First-principles data

Calculations on a surface O atom (bonded to H and Si, and to Ga of the adsorbate; donating an H bond to O; 0.1 Å below the adsorbate-free surface's top heavy atom) beside the adsorbed product of the step O-GaCl2* + Sb(SiMe3)3 → O-GaCl(Sb(SiMe3)2)* + SiMe3Cl (earlier: GaCl3 monomer binds at O-H and loses Cl as HCl) on α-cristobalite SiO2 (101) with silanol number α_OH = 4.9 nm⁻² (single silanols) (adsorbed at an areal density of 0.61/nm²) with r2SCAN ΔSCF on r2SCAN+rVV10 geometries (remark: its lab check passed, but had no case like this; the product may have lower forms) yield an initial-state O 1s chemical shift referenced to the substrate signal of 1.40 eV.
With r2SCAN+rVV10//rev-vdW-DF2, we obtain for the reaction RuO(EtCp)* → Ru(EtCp)* + O* on Ru(10-15) precovered with 11.8 O per nm² (slab cell with a surface area of 1.35 nm²) (remark: the same calculation in rev-vdW-DF2 missed its lab check on clean surfaces' barriers; the layer rearranges into a higher form than its reference, and a lower one may exist; the search may have missed a lower arrangement of the layer; it binds differently on the clean surface) a transition-state destabilization relative to the clean surface, both energies referenced to the gas (positive = less stable) of 3.54 eV.
With HSE06 ΔSCF on r2SCAN+rVV10 geometries, we obtain for a Cl atom (in Cl5Si2; bonded to Si, and to Hf of the surface; accepting an H bond from O) of the adsorbed product of the step O-H* + Si2Cl6 → O-Si(SiCl3)Cl2* + HCl (SiCl3 = trichlorosilyl) on hydroxylated monoclinic HfO2(001), with 7.6 bridging OH per nm² (coverage 0.95 per nm²) (remark: its lab check passed, but had no case like this; the product may have lower forms) an E_B(Cl 2p3/2) (adsorbate-free surface E_vac = 0, calibrated to one experimental line) of 203.93 eV.
With r2SCAN+rVV10//rev-vdW-DF2, we obtain for the reaction HCHO* → CH2* + O* on Mo(110) precovered with 2.3 acac per nm² (1.75 nm² cell, acac: acetylacetonate) (remark: not checked against measurements; the layer rearranges into a lower form than its reference; the layer has a lower arrangement that the search missed) a Δ_rE for separately adsorbed species of -1.79 eV.
With PBE0-D3(BJ) on r2SCAN+rVV10 geometries, we obtain for one N2 molecule in amorphous Nb2O5 (at one cell's lowest site, centred 2.73 Å from the nearest atom of the undisturbed glass, closest contact N to O 2.66 Å) (remark: not checked against measurements; a learned potential made the glass) a solution energy (relative to the free gas, negative if bound) of 0.12 eV.
With RPBE on r2SCAN geometries, we obtain for Ti_i in amorphous Ti42C17N41 (atom relaxed after insertion at the largest voids, unweighted mean over sites) (remark: the same calculation in r2SCAN missed its lab check; a learned potential made the glass; single hops understate the barrier to diffusion) a solution energy at the saddle point of the lowest-barrier hop, relative to bulk Ti of -0.31 eV.
Calculations on the reaction B-O + CH3OH → B-OCH3 + H-O of one molecule with one B-O bond in B- and P-doped silica glass with B:P:Si = 3:2:14 (simulated as Si28B6P4O75) (one typical scissile bond of 1.36 Å, first coordination shell of the attacked B: 3 O, of the leaving O: 1 B and 1 Si subtending 139°) with r2SCAN+rVV10 (remark: this method missed its lab check on reaction energies; the glass is a bond-switching model) yield a free energy change of the reaction at 25 °C with every gaseous species at 1 bar of 0.51 eV, a free energy change of the reaction at 400 °C with every gaseous species at 1 bar of 1.23 eV and a free energy change of the reaction at 900 °C with every gaseous species at 1 bar of 2.15 eV.
With r2SCAN-D4//ωB97X-D3(BJ), we obtain for the reaction of Rh(CH2CHCH2)3 with CH3CH2OH to form Rh(CH2CHCH2)2(CH3CH2O) and CH3CHCH2 in the gas phase (remark: the same calculation in ωB97M-V missed its lab check on transition metals' reaction enthalpies) a heat of reaction ΔH at 298 K of 51.8 kJ mol⁻¹.
With r²SCAN, we obtain for P on Si's site next to a vacancy of Zr in ZrSiO4 (I41/amd) (charge -1, atom: P with 4 O at 1.50 to 1.57 Å, part of the defect) a net Bader charge on P in the ground state of 3.75 e.
With LAK on r2SCAN geometries, we obtain for an O atom (bonded to 3 In; 3.11 Å from the defect) at an O vacancy with one H 2.7 Å away (charge -1; as H on metal; the missing O was bonded to 1 In, 1 Ga and 1 Zn; the metals nearest to the vacant site are Zn at 1.8 Å, In at 1.8 Å, In at 2.8 Å, In at 2.9 Å and Ga at 3.1 Å) in amorphous InGaZnO_x (In/Ga/Zn molar ratio 4/2/3) (remark: such values missed their lab check; a learned potential made the glass; metals trap two of the electrons, and in HSE06 such forms are almost never as stable as charge +1) a ¹⁷O C_Q of 3.21 MHz.
With B3LYP-D4/C-PCM, we obtain for the second intermediate in the aqueous cleavage of the Si-N bond of SiF2-NH in the ring SiF2NH(SiH2NH) (a cluster model of silicon nitride) by HF (3 further explicit waters, etchant at 1 mol/L, associative path; at this point: adduct) an internuclear distance of the scissile Si–N bond to the leaving group of 2.032 Å.
With LAK on r2SCAN geometries, we obtain for a Zn atom (bonded to 4 O; 3.31 Å from the defect) at an O vacancy holding one H (charge +1; as H on metal; the missing O was bonded to 1 In and 3 Zn; nearest metals Zn at 1.9 Å, Zn at 1.9 Å, In at 2.4 Å, Zn at 2.8 Å and In at 3.0 Å) in amorphous In-Zn-O with In:Zn = 1:2 (remark: such values missed their lab check; a learned potential made the glass; includes a lasting rearrangement of the glass) an electric quadrupole interaction constant C_Q(⁶⁷Zn) of 24.0 MHz.
Calculations on a Cl atom (bonded to 2 Zn of the surface) of reacted TaCl5 (split into Cl4Ta (on O and Zn) and Cl (on Zn)) on hydroxylated wurtzite ZnO(0001), with 5.6 bridging OH per nm² (coverage 0.92 per nm²) with r2SCAN+rVV10 (remark: the slab has an unscreened polarization field; other products may be lower) yield a closest Cl–Zn contact distance to the surface of 2.39 Å, a Cl-Zn bond length to surface (max) of 2.61 Å and a height above the topmost non-hydrogen atom of the adsorbate-free surface of 0.6 Å.
With collision-limit rate theory on r2SCAN-D4//ωB97X-D3(BJ), we obtain for the gas-phase ligand exchange ScHCl2 + AlH3 → ScH2Cl + AlH2Cl (remark: not checked against measurements; no saddle was found, and the real rate may be far lower; the pair may be trapped as a complex) an upper bound on log10 k_HPL at 100 °C (k in cm³/molecule/s) of -18.3, an upper bound on log10 k_HPL at 200 °C (k in cm³/molecule/s) of -16.2, an upper bound on log10 k_HPL at 300 °C (k in cm³/molecule/s) of -14.9 and an upper bound on log10 k_HPL at 400 °C (k in cm³/molecule/s) of -13.9.
With ωB97M-V//ωB97X-D3(BJ), we obtain for the gas-phase abstraction Ta((CH3)3CN)(N(CH3)2)3 + CH3 → Ta(CH3C(CH2)(CH3)N)(N(CH3)2)3 + CH4 (remark: this method missed its lab check on transition metals' reaction enthalpies) a heat of reaction ΔH at 298 K of -8.3 kJ mol⁻¹, a molar Gibbs energy change on reaction at 100 °C and a pressure of 1 bar of -12.5 kJ mol⁻¹, a molar Gibbs energy change on reaction at 200 °C and a pressure of 1 bar of -13.5 kJ mol⁻¹, a molar Gibbs energy change on reaction at 300 °C and a pressure of 1 bar of -14.5 kJ mol⁻¹ and a molar Gibbs energy change on reaction at 400 °C and a pressure of 1 bar of -15.5 kJ mol⁻¹.
With ωB97M-V/C-PCM//B3LYP-D4, we obtain for the aqueous cleavage of the Si-Si bond of SiH(OSiH3)2-SiH3 (a cluster model of silicon's native oxide) by water (helped by NH3) (3 further explicit waters, etchant at 1 mol/L, associative path) (remark: this method missed its lab check; in ωB97M-V/SMD it lies below a neighboring minimum, so is no barrier from that side) a ΔG(TS3, H transfer) vs. separated reactants at 25 °C of 20.9 kJ mol⁻¹.